r2SCAN meta-GGA predicts that the Sr-Cu-Ga compound Sr2CuGa3 in Fmmm has a bulk modulus B_0 of 47 GPa. r2SCAN meta-GGA gives the (100) surface of Cu2MgSiSe2S2 in C2 (remark: may be polar) a γ_surf of 1.0 J/m². r2SCAN meta-GGA predicts that CsCl-type LaIn in Pm-3m has a cell volume per atom of 31 Å³/atom. r2SCAN meta-GGA predicts that indium aluminum phosphide (InAl2P3) in Cc has a κ_L along the highest-κ direction at 300 K (r2SCAN, BTE) of 26.09 W/(m·K). r2SCAN+rVV10 predicts that B1 lead telluride has a magnetic moment per atom of 0.0 Bohr magnetons per atom. r2SCAN meta-GGA predicts that the Sm-Ag-In compound SmAgIn2 in P4/mmm has a bulk modulus B_0 of 66 GPa. r2SCAN meta-GGA gives a (101)-oriented surface of potassium barium bismuth oxide (KBa3Bi4O12) in Pmm2 a γ_surf of 0.8 J/m². HSE06 hybrid DFT predicts that gallium tin telluride (Ga2SnTe) in I-42d has an a-axis lattice thermal conductivity at 300 K (BTE, HSE06) of 8.72 W/(m·K), a bb component of the lattice thermal conductivity tensor at 300 K (BTE with HSE06 force constants) of 8.72 W/(m·K), a κ_L along c at 300 K (HSE06, phonon BTE) of 7.67 W/(m·K), a phonon MFP at 50% of cumulative κ_L at 300 K from the HSE06 Boltzmann transport equation of 189.2 nm, a HSE06-BTE average κ_lat at 300 K with no isotope scattering of 8.50 W/(m·K) and a 4ph share of the total scattering rate of heat-carrying phonons at 300 K (HSE06 phonon BTE) of 12.0 %. r2SCAN+rVV10 predicts that ordered Cd0.5Zn0.5Se in P-4m2 has a bulk modulus B_0 of 60 GPa. r2SCAN+D4 predicts that titanium tritelluride in P21/m has a cell volume per atom of 28 Å³/atom. r2SCAN+rVV10 predicts that titanium tin oxide (TiSn4O10) in P-1 has a magnetic moment per atom of 0.0 Bohr magnetons per atom. optB86b-vdW gives Tl2Zr(BO3)2 in R-3m a cell volume per atom of 14 Å³/atom. r2SCAN meta-GGA predicts that magnesium zinc nitride (MgZn2N2) in Ibca has a highest zone-centre vibrational wavenumber excluding the longitudinal-optical (LO) shift of 595 cm^-1, a lowest optic-mode frequency ω_opt,min of 95 cm^-1 and an rms vibrational wavenumber of 359 cm^-1. r2SCAN meta-GGA predicts that the (112) surface of MgNiGe in Pnma (no spin) has an electron work function of 4.2 eV. r2SCAN+U predicts that sodium copper fluoride (NaCu3F7) in C2/c has a formation energy from the elements of -2.1 eV atom⁻¹. r2SCAN meta-GGA gives a BaTi2As2O(001) slab in P4/mmm an electron work function of 1.3 eV. r2SCAN meta-GGA predicts that a (111)-oriented surface of Zr-Be-Tl compound Zr2Be2Tl in Cmmm has a γ_surf of 1.9 J/m². r2SCAN meta-GGA gives the Nb-Cu-Sn compound Nb5CuSn3 in P63/mcm a fraction of the positive contribution to thermal expansion canceled by modes with negative Grüneisen parameters at 300 K (r2SCAN) of 0.00 %, an orientationally averaged coefficient of linear thermal expansion α_L at 300 K from fully quasiharmonic r²SCAN calculations of 8.5 ppm/K and an Eα² at 300 K (Young's modulus E, mean linear CTE α from r2SCAN) of 15.4 J/(m³ K²). r2SCAN meta-GGA gives the Ba-Sn compound Ba3Sn2 in P43212 a cell volume per atom of 40 Å³/atom. r2SCAN meta-GGA gives La4GeS3 in I4/mmm a λ_ep⟨(ħω)²⟩ of 94.7 meV² and an ω_log (r2SCAN, with any SOC correction) of 16.3 meV. r2SCAN+rVV10 predicts that PbLu2S4 in Pnma has a splitting between the lowest and next conduction bands at the conduction band minimum of 0.02 eV, a smallest energy separation to the next band among states near the valence band maximum of 0.00 eV, a smallest principal effective mass of holes of 0.80 m_e, a maximum eigenvalue of the hole effective-mass tensor of 2.41 m_e, an energy separation between the VBM and the opposite-spin valence band edge of 0.00 eV and an energy separation to the next band at the valence band maximum of 0.04 eV. HSE06 hybrid DFT predicts that Cu2HgSiTe3S in Cm has a formation energy from the elements of -0.3 eV atom⁻¹. G₀W₀@r2SCAN predicts that the Ti-Tc compound Ti5Tc3 in P4/mmm has a G0W0 electron lifetime at 2 eV of 9.1 fs, a G₀W₀ IMFP for 2 eV electrons of 2.1 nm, a G₀W₀ IMFP for 5 eV electrons of 0.7 nm, a hot-hole lifetime at 2 eV (G0W0) of 5.1 fs and a hole IMFP at 2 eV (G0W0) of 1.1 nm. r2SCAN0 gives BaY2F8 in C2/m a calculated smallest direct gap of 10.87 eV, a crystallographic density D_x of 5.10 g/cm3 and a signed distance to the hull of all other phases (positive above) of -6 meV/atom. In the lab, it shows a density of 4.97 g/cm³ (monoclinic, single crystal).